Calculated properties

| Crystal | Symmetry | Functional | Result | measured |
|---|---|---|---|---|
| neodymium oxychloride | P4/nmm | Boltzmann equation in r2SCAN | r2SCAN BTE coherent share of κ_lat at room temperature 2.31 %; κ_ph anisotropy ratio (max/min, 300 K, r2SCAN-BTE) 3.67; lowest principal lattice thermal conductivity at room temperature from the phonon Boltzmann equation with r2SCAN force constants 2.12 W m⁻¹ K⁻¹; mean relative phonon linewidth at room temperature (r2SCAN) 2.0 %; r2SCAN BTE lattice thermal conductivity at room temperature, averaged over x, y and z 5.89 W m⁻¹ K⁻¹ | - |
| β-dicalcium silicate | - | Boltzmann equation in r2SCAN | r2SCAN BTE coherent share of κ_lat at room temperature 23.73 %; κ_L,max/κ_L,min (r2SCAN, 300 K) 1.32; lattice thermal conductivity along the least conductive direction at room temperature (r2SCAN) 2.58 W m⁻¹ K⁻¹; mean relative phonon linewidth at room temperature (r2SCAN) 2.7 %; r2SCAN BTE lattice thermal conductivity at room temperature, averaged over x, y and z 2.88 W m⁻¹ K⁻¹ | - |
| Zn3Te2Se | Cc | Boltzmann equation in r2SCAN | r2SCAN BTE coherent share of κ_lat at room temperature 1.49 %; κ_ph anisotropy ratio (max/min, 300 K, r2SCAN-BTE) 1.13; lowest principal lattice thermal conductivity at room temperature from the phonon Boltzmann equation with r2SCAN force constants 9.50 W m⁻¹ K⁻¹; r2SCAN BTE mode-averaged phonon linewidth normalized by frequency at room temperature 0.91 %; r2SCAN BTE lattice thermal conductivity at room temperature, averaged over x, y and z 10.23 W m⁻¹ K⁻¹ | - |
| K2HgSnSe4 | I-42m | Boltzmann equation in r2SCAN | r2SCAN BTE coherent share of κ_lat at room temperature 16.95 %; κ_ph anisotropy ratio (max/min, 300 K, r2SCAN-BTE) 2.59; lowest principal lattice thermal conductivity at room temperature from the phonon Boltzmann equation with r2SCAN force constants 0.44 W m⁻¹ K⁻¹; r2SCAN BTE mode-averaged phonon linewidth normalized by frequency at room temperature 6.74 %; r2SCAN BTE lattice thermal conductivity at room temperature, averaged over x, y and z 0.68 W m⁻¹ K⁻¹ | - |
| LiCaP | Pnma | Boltzmann equation in r2SCAN | r2SCAN BTE coherent share of κ_lat at room temperature 4.00 %; κ_ph anisotropy ratio (max/min, 300 K, r2SCAN-BTE) 1.66; lowest principal lattice thermal conductivity at room temperature from the phonon Boltzmann equation with r2SCAN force constants 3.48 W m⁻¹ K⁻¹; r2SCAN BTE mode-averaged phonon linewidth normalized by frequency at room temperature 1.50 %; lattice thermal conductivity (κ_xx + κ_yy + κ_zz)/3 at room temperature in r2SCAN 4.69 W m⁻¹ K⁻¹ | - |
| manganese(III) arsenate | P21/c | Boltzmann equation in r2SCAN | r2SCAN BTE coherent share of κ_lat at room temperature 13.60 %; r2SCAN BTE mode-averaged phonon linewidth normalized by frequency at room temperature 2.41 % | - |
| GeSiTe3 | P-31m | Boltzmann equation in r2SCAN+rVV10 | r2SCAN BTE coherent share of κ_lat at room temperature 5.00 % | - |
| NaLaScSbO6 | Pc | Boltzmann equation in r2SCAN | r2SCAN BTE coherent share of κ_lat at room temperature 13.82 %; κ_ph anisotropy ratio (max/min, 300 K, r2SCAN-BTE) 1.10; lowest principal lattice thermal conductivity at room temperature from the phonon Boltzmann equation with r2SCAN force constants 3.33 W m⁻¹ K⁻¹; r2SCAN BTE mode-averaged phonon linewidth normalized by frequency at room temperature 2.55 %; lattice thermal conductivity (κ_xx + κ_yy + κ_zz)/3 at room temperature in r2SCAN 3.51 W m⁻¹ K⁻¹ | - |
| Sm3MnAlS7 | P63 | Boltzmann equation in r2SCAN | r2SCAN BTE coherent share of κ_lat at room temperature 12.35 %; mean relative phonon linewidth at room temperature (r2SCAN) 2.4 % | - |
| stannite Cu2CdSiTe4 | I-42m | Boltzmann equation in r2SCAN+rVV10 | r2SCAN BTE coherent share of κ_lat at room temperature 2.00 %; κ_ph anisotropy ratio (max/min, 300 K, r2SCAN-BTE) 1.28; lowest principal lattice thermal conductivity at room temperature from the phonon Boltzmann equation with r2SCAN force constants 4.25 W m⁻¹ K⁻¹; r2SCAN BTE mode-averaged phonon linewidth normalized by frequency at room temperature 1.60 %; r2SCAN BTE lattice thermal conductivity at room temperature, averaged over x, y and z 5.04 W m⁻¹ K⁻¹ | - |
| 2H-cuprous aluminate | P63/mmc | Boltzmann equation in r2SCAN | r2SCAN BTE coherent share of κ_lat at room temperature 0.34 %; κ_ph anisotropy ratio (max/min, 300 K, r2SCAN-BTE) 1.42; lattice thermal conductivity along the least conductive direction at room temperature (r2SCAN) 55.5 W m⁻¹ K⁻¹; r2SCAN BTE mode-averaged phonon linewidth normalized by frequency at room temperature 1.42 %; r2SCAN BTE lattice thermal conductivity at room temperature, averaged over x, y and z 63.13 W m⁻¹ K⁻¹ | CuAlO2 (delafossite, R-3m): thermal conductivity 3.5 W/(m K) (298 K, bulk material) |
| RhSbTe | P213 | Boltzmann equation in r2SCAN | r2SCAN BTE coherent share of κ_lat at room temperature 1.01 %; κ_ph anisotropy ratio (max/min, 300 K, r2SCAN-BTE) 1.00; lowest principal lattice thermal conductivity at room temperature from the phonon Boltzmann equation with r2SCAN force constants 16.44 W m⁻¹ K⁻¹; r2SCAN BTE mode-averaged phonon linewidth normalized by frequency at room temperature 0.24 %; r2SCAN BTE lattice thermal conductivity at room temperature, averaged over x, y and z 16.44 W m⁻¹ K⁻¹ | - |
| rhombohedral Al4C3 | R-3m | Boltzmann equation in r2SCAN | r2SCAN BTE coherent share of κ_lat at room temperature 1.20 %; κ_L,max/κ_L,min (r2SCAN, 300 K) 1.01; lattice thermal conductivity along the least conductive direction at room temperature (r2SCAN) 28.22 W m⁻¹ K⁻¹; mean relative phonon linewidth at room temperature (r2SCAN) 1.2 %; r2SCAN BTE lattice thermal conductivity at room temperature, averaged over x, y and z 28.42 W m⁻¹ K⁻¹ | - |
| melilite-type Ba2CdGe2O7 | - | Boltzmann equation in r2SCAN | r2SCAN BTE coherent share of κ_lat at room temperature 22.57 %; κ_ph anisotropy ratio (max/min, 300 K, r2SCAN-BTE) 1.20; lowest principal lattice thermal conductivity at room temperature from the phonon Boltzmann equation with r2SCAN force constants 1.15 W m⁻¹ K⁻¹; r2SCAN BTE mode-averaged phonon linewidth normalized by frequency at room temperature 4.90 %; lattice thermal conductivity (κ_xx + κ_yy + κ_zz)/3 at room temperature in r2SCAN 1.31 W m⁻¹ K⁻¹ | - |
| Li4Ta3NbO12 | R3 | Boltzmann equation in r2SCAN | r2SCAN BTE coherent share of κ_lat at room temperature 13.12 %; κ_L,max/κ_L,min (r2SCAN, 300 K) 1.21; lattice thermal conductivity along the least conductive direction at room temperature (r2SCAN) 4.28 W m⁻¹ K⁻¹; mean relative phonon linewidth at room temperature (r2SCAN) 2.7 %; r2SCAN BTE lattice thermal conductivity at room temperature, averaged over x, y and z 4.59 W m⁻¹ K⁻¹ | - |
| DySCl | P21/c | Boltzmann equation in r2SCAN+rVV10 | r2SCAN BTE coherent share of κ_lat at room temperature 6.00 %; κ_L,max/κ_L,min (r2SCAN+vdW, 300 K) 1.63; lowest directional κ_L at room temperature (r2SCAN+vdW) 2.10 W m⁻¹ K⁻¹; mean fractional phonon linewidth ⟨Γ/ω⟩ at room temperature from vdW-corrected r²SCAN 2.1 %; r2SCAN BTE lattice thermal conductivity at room temperature, averaged over x, y and z 2.90 W m⁻¹ K⁻¹ | - |
| BiSb3Te6 | R3m | Boltzmann equation in r2SCAN+rVV10 | r2SCAN BTE coherent share of κ_lat at room temperature 15.00 %; mean fractional phonon linewidth ⟨Γ/ω⟩ at room temperature from vdW-corrected r²SCAN 3.3 %; r2SCAN BTE lattice thermal conductivity at room temperature, averaged over x, y and z 1.25 W m⁻¹ K⁻¹ | Bi0.5Sb1.5Te3 (alloy, R-3m): thermal conductivity 0.9 W/(m K) (298 K, lattice part, p-type, excess Te) |
| SnTeS | P21/c | Boltzmann equation in r2SCAN+rVV10 | r2SCAN BTE coherent share of κ_lat at room temperature 4.27 %; κ_ph anisotropy ratio (max/min, 300 K, r2SCAN-BTE) 1.91; lowest principal lattice thermal conductivity at room temperature from the phonon Boltzmann equation with r2SCAN force constants 0.86 W m⁻¹ K⁻¹; r2SCAN BTE mode-averaged phonon linewidth normalized by frequency at room temperature 1.83 %; isotropically averaged lattice contribution to the thermal conductivity at room temperature (vdW-corrected r2SCAN) 1.18 W m⁻¹ K⁻¹ | - |
| HgCdO2 | C2/m | Boltzmann equation in r2SCAN | r2SCAN BTE coherent share of κ_lat at room temperature 1.28 %; κ_L,max/κ_L,min (r2SCAN, 300 K) 2.19; lattice thermal conductivity along the least conductive direction at room temperature (r2SCAN) 7.57 W m⁻¹ K⁻¹; mean relative phonon linewidth at room temperature (r2SCAN) 2.9 %; r2SCAN BTE lattice thermal conductivity at room temperature, averaged over x, y and z 10.94 W m⁻¹ K⁻¹ | - |
| AuScO2 | P63/mmc | Boltzmann equation in r2SCAN | r2SCAN BTE coherent share of κ_lat at room temperature 1.03 %; κ_ph anisotropy ratio (max/min, 300 K, r2SCAN-BTE) 1.63; lowest principal lattice thermal conductivity at room temperature from the phonon Boltzmann equation with r2SCAN force constants 15.30 W m⁻¹ K⁻¹; r2SCAN BTE mode-averaged phonon linewidth normalized by frequency at room temperature 1.46 %; lattice thermal conductivity (κ_xx + κ_yy + κ_zz)/3 at room temperature in r2SCAN 18.5 W m⁻¹ K⁻¹ | - |
| SrCa2O3 | P-3m1 | Boltzmann equation in r2SCAN | r2SCAN BTE coherent share of κ_lat at room temperature 2.77 %; κ_ph anisotropy ratio (max/min, 300 K, r2SCAN-BTE) 1.15; lattice thermal conductivity along the least conductive direction at room temperature (r2SCAN) 8.28 W m⁻¹ K⁻¹; r2SCAN BTE mode-averaged phonon linewidth normalized by frequency at room temperature 2.12 %; r2SCAN BTE lattice thermal conductivity at room temperature, averaged over x, y and z 9.10 W m⁻¹ K⁻¹ | - |
| Sr2La2O5 | Cmce | Boltzmann equation in r2SCAN | r2SCAN BTE coherent share of κ_lat at room temperature 25.07 %; κ_ph anisotropy ratio (max/min, 300 K, r2SCAN-BTE) 1.22; lowest principal lattice thermal conductivity at room temperature from the phonon Boltzmann equation with r2SCAN force constants 1.88 W m⁻¹ K⁻¹; r2SCAN BTE mode-averaged phonon linewidth normalized by frequency at room temperature 4.71 %; lattice thermal conductivity (κ_xx + κ_yy + κ_zz)/3 at room temperature in r2SCAN 2.15 W m⁻¹ K⁻¹ | - |
| Mg4Te3Se | P-4m2 | Boltzmann equation in r2SCAN+rVV10 | r2SCAN BTE coherent share of κ_lat at room temperature 0.72 %; κ_ph anisotropy ratio (max/min, 300 K, r2SCAN-BTE) 1.24; lowest principal lattice thermal conductivity at room temperature from the phonon Boltzmann equation with r2SCAN force constants 8.70 W m⁻¹ K⁻¹; r2SCAN BTE mode-averaged phonon linewidth normalized by frequency at room temperature 0.78 %; isotropically averaged lattice contribution to the thermal conductivity at room temperature (vdW-corrected r2SCAN) 10.1 W m⁻¹ K⁻¹ | - |
| wurtzstannite copper cadmium germanium sulfide | - | Boltzmann equation in r2SCAN | r2SCAN BTE coherent share of κ_lat at room temperature 2.77 %; κ_ph anisotropy ratio (max/min, 300 K, r2SCAN-BTE) 1.29; lowest principal lattice thermal conductivity at room temperature from the phonon Boltzmann equation with r2SCAN force constants 3.78 W m⁻¹ K⁻¹; r2SCAN BTE mode-averaged phonon linewidth normalized by frequency at room temperature 2.71 %; r2SCAN BTE lattice thermal conductivity at room temperature, averaged over x, y and z 4.46 W m⁻¹ K⁻¹ | - |
| MgAl2SiN4 | I-42m | Boltzmann equation in r2SCAN | r2SCAN BTE coherent share of κ_lat at room temperature 0.00 %; κ_ph anisotropy ratio (max/min, 300 K, r2SCAN-BTE) 1.06; lowest principal lattice thermal conductivity at room temperature from the phonon Boltzmann equation with r2SCAN force constants 118.84 W m⁻¹ K⁻¹; r2SCAN BTE mode-averaged phonon linewidth normalized by frequency at room temperature 0.20 %; lattice thermal conductivity (κ_xx + κ_yy + κ_zz)/3 at room temperature in r2SCAN 123.4 W m⁻¹ K⁻¹ | - |
| CaAlSiH | P3m1 | Boltzmann equation in r2SCAN | r2SCAN BTE coherent share of κ_lat at room temperature 1.00 %; κ_L,max/κ_L,min (r2SCAN, 300 K) 1.41; lattice thermal conductivity along the least conductive direction at room temperature (r2SCAN) 6.58 W m⁻¹ K⁻¹; mean relative phonon linewidth at room temperature (r2SCAN) 1.1 %; r2SCAN BTE lattice thermal conductivity at room temperature, averaged over x, y and z 8.39 W m⁻¹ K⁻¹ | - |
| Sc2TeS2 | Immm | Boltzmann equation in r2SCAN | r2SCAN BTE coherent share of κ_lat at room temperature 2.55 %; κ_ph anisotropy ratio (max/min, 300 K, r2SCAN-BTE) 1.71; lowest principal lattice thermal conductivity at room temperature from the phonon Boltzmann equation with r2SCAN force constants 4.41 W m⁻¹ K⁻¹; mean relative phonon linewidth at room temperature (r2SCAN) 2.9 %; r2SCAN BTE lattice thermal conductivity at room temperature, averaged over x, y and z 6.15 W m⁻¹ K⁻¹ | - |
| Ga4Sb3As | P-43m | Boltzmann equation in r2SCAN+rVV10 | r2SCAN BTE coherent share of κ_lat at room temperature 1.00 %; κ_ph anisotropy ratio (max/min, 300 K, r2SCAN-BTE) 1.00; lowest principal lattice thermal conductivity at room temperature from the phonon Boltzmann equation with r2SCAN force constants 25.83 W m⁻¹ K⁻¹; r2SCAN BTE mode-averaged phonon linewidth normalized by frequency at room temperature 0.50 %; r2SCAN BTE lattice thermal conductivity at room temperature, averaged over x, y and z 25.83 W m⁻¹ K⁻¹ | GaAs0.25Sb0.75 (alloy, F-43m): thermal conductivity 0.058 W/(cm K), or 5.8 W/(m K) (ceramic, 300 K, total, hot pressed) |
| wurtz-stannite Cu2CdSiSe4 | - | Boltzmann equation in r2SCAN | r2SCAN BTE coherent share of κ_lat at room temperature 4.19 %; κ_ph anisotropy ratio (max/min, 300 K, r2SCAN-BTE) 1.47; lowest principal lattice thermal conductivity at room temperature from the phonon Boltzmann equation with r2SCAN force constants 2.21 W m⁻¹ K⁻¹; r2SCAN BTE mode-averaged phonon linewidth normalized by frequency at room temperature 3.37 %; r2SCAN BTE lattice thermal conductivity at room temperature, averaged over x, y and z 2.86 W m⁻¹ K⁻¹ | - |
| Sr6HfO8 | Fm-3m | Boltzmann equation in r2SCAN | r2SCAN BTE coherent share of κ_lat at room temperature 6.77 %; κ_ph anisotropy ratio (max/min, 300 K, r2SCAN-BTE) 1.00; lattice thermal conductivity along the least conductive direction at room temperature (r2SCAN) 4.84 W m⁻¹ K⁻¹; r2SCAN BTE mode-averaged phonon linewidth normalized by frequency at room temperature 2.77 %; r2SCAN BTE lattice thermal conductivity at room temperature, averaged over x, y and z 4.84 W m⁻¹ K⁻¹ | - |
| RuAsTe | P21/c | Boltzmann equation in r2SCAN | r2SCAN BTE coherent share of κ_lat at room temperature 0.46 %; κ_ph anisotropy ratio (max/min, 300 K, r2SCAN-BTE) 1.18; lowest principal lattice thermal conductivity at room temperature from the phonon Boltzmann equation with r2SCAN force constants 20.12 W m⁻¹ K⁻¹; r2SCAN BTE mode-averaged phonon linewidth normalized by frequency at room temperature 0.20 %; lattice thermal conductivity (κ_xx + κ_yy + κ_zz)/3 at room temperature in r2SCAN 22.23 W m⁻¹ K⁻¹ | - |
| SiAsS | P-1 | Boltzmann equation in r2SCAN+D4 | r2SCAN BTE coherent share of κ_lat at room temperature 0.66 %; r2SCAN BTE lattice thermal conductivity at room temperature, averaged over x, y and z 9.32 W m⁻¹ K⁻¹; mean fractional phonon linewidth ⟨Γ/ω⟩ at room temperature from vdW-corrected r²SCAN 0.9 %; lowest principal lattice thermal conductivity at room temperature from the phonon Boltzmann equation with r2SCAN force constants 1.29 W m⁻¹ K⁻¹; κ_L,max/κ_L,min (r2SCAN+vdW, 300 K) 15.1 | - |